{"compound": "gaseous W(CO)5(thf)", "system": "name: pentacarbonyl(tetrahydrofuran)tungsten", "method": "B2GP-PLYP-D3(BJ)//ωB97X-D3(BJ)", "remark": "not checked against measurements", "vertical ionization energy [eV]": 7.53, "AIE [eV]": 7.34, "vertical electron affinity EA_v [eV]": 0.33, "AEA to a weakly bound anionic complex of fragments [eV]": 1.00, "vertical detachment energy (VDE) of the anion as a loosely bound fragment complex [eV]": 2.40}
{"compound": "one Se atom on free-standing monolayer h-BN with a four-atom hole (one N and its three neighbours) whose 6 rim atoms each carry one H", "method": "transition-state theory on r2SCAN+rVV10", "remark": "not checked against measurements; the atom probably desorbs more easily than it passes; rough, by a factor of ten or more; no tunnelling", "log_10[k(25 °C)/s⁻¹] for crossing the sheet-penetration barrier from the site where it lands": -15.3, "base-10 logarithm of the rate prefactor in s⁻¹ for passing through the sheet from the landing position, T = 25 °C": 12.1, "log_10[k(400 °C)/s⁻¹] for crossing the sheet-penetration barrier from the site where it lands": -0.1, "base-10 logarithm of the rate prefactor in s⁻¹ for passing through the sheet from the landing position, T = 400 °C": 12.1}
{"compound": "freestanding (111) film of orthorhombic TiO2 (brookite, space group Pbca) with a thickness of 6 cation layers", "system": "indexed with a = 9.2 Å, b = 5.4 Å, c = 5.1 Å, no adsorbates", "method": "one-shot HSE06 on r2SCAN+rVV10 orbitals and geometries", "remark": "not checked against measurements; the k-mesh can miss a band edge", "ionisation energy (mean of both faces) [eV]": 8.29}
{"compound": "SiO2 on Si0.75Ge0.25(110) strained to Si", "system": "Si dangling bond (backed by three Si, a centre of the Pb family) with added O near the interface, 0.8 Å into the Si0.75Ge0.25 from interface 2", "method": "HISS", "remark": "one site in one model; a lower structure may be missing; the passivant also bonds to other atoms; the defect moves or rebonds away from this site; the same calculation in HSE06 missed its lab check", "+1/0 trap level above the Si0.75Ge0.25 valence band edge [eV]": 0.41}
{"compound": "alpha-Al2O3", "space_group": "R-3c", "system": "Hg on Al's site, charge +2, spin 1/2, about C1 symmetry, nucleus: Hg with 6 O at 2.00 to 2.18 Å, part of the defect, 2.18 Å from the atom with the most spin", "method": "DD-PBE0 on HSE06 geometries", "net unpaired spin inside the atomic Voronoi polyhedron [electrons]": 0.164}
{"compound": "the gas-phase dissociative electron attachment e⁻ + SeH(NiPr2) → SeH + NiPr2⁻", "method": "CCSD(T)//ωB97X-D3(BJ)", "remark": "not checked against measurements", "thermochemical threshold at 0 K [eV]": 1.13}
{"compound": "amorphous In-Ga oxide (In:Ga = 1:2)", "system": "O atom (bonded to 2 In and 1 Ga; 2.79 Å from the defect) at an O vacancy holding two H (charge 0; as two H on metals; the missing O was bonded to 1 In and 2 Ga; nearest metals Ga at 2.0 Å, Ga at 2.2 Å, In at 2.3 Å, Ga at 2.8 Å and Ga at 3.5 Å)", "method": "LAK on r2SCAN geometries", "remark": "such values missed their lab check; a learned potential made the glass", "¹⁷O quadrupole coupling C_Q (eQV_zz/h) [MHz]": 4.29}
{"compound": "amorphous SiO2 (1.4 free OH per nm²)", "system": "reaction Si(OCH3)3* + CH3OH(g) → Si(OCH3)4* + H* (on O) at a top Si atom (originally bonded to 4 O), cell area 1.45 nm²", "method": "ωB97M-V//r2SCAN+rVV10", "remark": "not checked against measurements; a state may be metastable; another Si also takes a fifth neighbour, which the equation doesn't show; one patch of a glass that a learned potential made; the site is in a strained three-membered ring; the surface is metastable, as it has a lower form", "ΔE of ligand uptake [eV]": -0.41}
{"compound": "zinc-blende boron arsenide", "system": "Be–As complex (Be_B–As_B), charge -1, atom: As with 4 As at 2.38 to 2.43 Å, part of the defect", "method": "PBEsol ΔSCF on r2SCAN geometries", "remark": "such values missed their lab check; one k-point can split like atoms by about 0.3 eV; less sure, as charge may have moved towards the hole", "As 3d core-electron binding energy shift (ΔCEBE) relative to the pristine lattice [eV]": -0.66}
{"compound": "the reaction Ni(EtCp)2* → Ni(EtCp)* + (EtCp)* on Ni/Si-terminated NiSi(010) (axes b < a < c)", "method": "rev-vdW-DF2", "remark": "this method missed its lab check; DFT didn't follow the whole path", "E_a from the adsorbed reactant [eV]": 1.26, "energy of the activated complex relative to the reactant in the gas phase [eV]": -1.13}
{"compound": "single Cl atom interacting with a perfect free-standing graphene monolayer", "method": "rev-vdW-DF2 on r2SCAN+rVV10 geometries", "remark": "barely checked against measurements", "binding energy E_b at the lowest-energy site (with respect to the isolated atom, positive for binding) [eV]": 1.07, "relative energy at the most stable site, ½ Cl2 reference [eV]": 0.35}
{"compound": "SiH2I adsorbed on Ru/Si-terminated CsCl-type RuSi(110) precovered with 3.1 PF3 per nm²", "system": "A = 0.97 nm²", "method": "rev-vdW-DF2", "remark": "this method missed its lab check on clean surfaces", "E_f [SiH4(g)/HI(g)/H2(g) reference] [eV]": -2.09, "coverage-induced change in adsorption energy from the clean surface (positive if weaker) [eV]": 0.22}